Mg at the Σ7 (321)[-111] symmetric tilt grain boundary in fcc Ir (1.21 solute atoms per nm²) was studied in RPBE (remark: the same calculation in r2SCAN missed its lab check), where its minimum segregation energy over all sites, relative to the most stable bulk Ir site (negative if bound) equals -0.20 eV.
Within r2SCAN, Ge diffusion along the coincidence interface of Ir(111) with Ti-terminated TiN(111) (matched at 16:13 surface cells, rotated by 13.9°, TiN strained by 0.8% and 0.8%) (remark: this method missed its lab check; an idealized interface; metastable, as the host can rebuild around the defect) is found to have a ΔE_seg (reference: most stable solute site in bulk Ir, negative = segregation favored) of -0.24 eV.
Within PBEsol, titanium interfacial diffusion at the coincidence-lattice interface of Ir(111) against O-terminated SiO₂ α-quartz (0001) (near-coincidence 13:4 cell, rotated through 13.9°, SiO₂ layer under -0.4% and -0.4% in-plane strain) (remark: the same calculation in r2SCAN missed its lab check; an idealized interface) is found to have a ΔE_seg (reference: most stable solute site in bulk Ir, negative = segregation favored) of -2.51 eV.